Simulation summary

PBEsol gives a neutral O vacancy (next to 2 Hf and 1 V) in HfVO4 [Cmmm] (24-atom cell) a total spin moment ms of the cell of 6.001 μB and a highest spin moment of any atom of 1.542 μB.

r2SCAN gives a neutral H interstitial in rutile titanium dioxide (24 atoms/cell) (remark: doubtful) a total spin moment ms of the cell of 0.387 μB and a highest spin moment of any atom of 0.067 μB.

PBEsol predicts that a neutral Nb vacancy defect in ilmenite-type lithium niobate (40 atoms/cell) has a total spin moment ms of the cell of 5 μB and a highest spin moment of any atom of 0.758 μB.

r2SCAN predicts that Ga substituting for Zn (site 2 of 4) in Mg2Zn4S3Se3 [P3m1] (1 in 12) (remark: doubtful: the moment doesn't fit the electron count, so bands are partly filled on this k-mesh) has a total spin moment ms of the cell of 0.875 μB and a highest spin moment of any atom of 0.263 μB.

LDA gives N substituting for O in alpha-quartz SiO2 [P3221] (16.7% N) a total spin moment ms of the cell of 1 μB and a highest spin moment of any atom of 0.282 μB.

PBEsol predicts that a substitutional Ta impurity at the Zr site in C2SiZr [P6_3mc, #186] (on 1 of 8 sublattice sites) (remark: doubtful) has a total spin moment ms of the cell of 0.108 μB and a highest spin moment of any atom of 0.007 μB.

PBE predicts that a substitutional N impurity at the O site in spinel cadmium gallate [Fd-3m, #227] (12.5% N doping) has a total spin moment ms of the cell of 1 μB and a highest spin moment of any atom of 0.216 μB.

PBEsol gives a substitutional P impurity at the O site (site 2 of 3) in carbon dioxide [Ima2, #46] (6.25% P doping) a total spin moment ms of the cell of 1 μB and a highest spin moment of any atom of 0.408 μB.

PBEsol predicts that a neutral Nb-on-Y antisite (site 2 of 2) in NbO8TaY2 [C2, #5] (24 atoms/cell) has a total spin moment ms of the cell of 1.977 μB and a highest spin moment of any atom of 1.034 μB.

vdW-DF gives a substitutional N impurity at the O site in magnesium manganite [I4_1/a, #88] (12.5% N doping) (remark: not the ground state) a total spin moment ms of the cell of 13.04 μB.

PBEsol gives a substitutional F impurity at the O site (site 2 of 4) in CaO4Zn3 [R3m, #160] (25% F doping) (remark: doubtful) a total spin moment ms of the cell of 0.188 μB and a highest spin moment of any atom of 0.030 μB.

PBE+D3(BJ) predicts that Cu substituting for Hg (next to 4 Br) in HgBrI [P-4m2] (1 in 8) (remark: doubtful: the moment doesn't fit the electron count, so bands are partly filled on this k-mesh) has a total spin moment ms of the cell of 0.765 μB and a highest spin moment of any atom of 0.274 μB.

PBE predicts that a substitutional In impurity at the Ge site in half-Heusler GePtTi [F-43m, #216] (on 1 of 8 sublattice sites) (remark: doubtful) has a total spin moment ms of the cell of 0.395 μB and a highest spin moment of any atom of 0.067 μB.

LDA predicts that a substitutional Pb impurity at the In site in AlInN2 [I-42d, #122] (at a (001) biaxial strain of +1.2% (ordered structure's axes), site fraction 1/8) (remark: doubtful) has a total spin moment ms of the cell of 0.110 μB and a highest spin moment of any atom of 0.036 μB.

PBEsol gives a neutral Na interstitial in Na6S2O8FCl [Fm-3m] (36-atom cell) (remark: doubtful) a total spin moment ms of the cell of 0.222 μB and a highest spin moment of any atom of 0.004 μB.

PBEsol gives a neutral Rb vacancy in RbMnSb [P4/nmm] (under -1.5% of biaxial strain in the (001) plane (on the ordered crystal's own axes), 24-atom cell) (remark: doubtful) a total spin moment ms of the cell of 0.002 μB and a highest spin moment of any atom of 3.708 μB.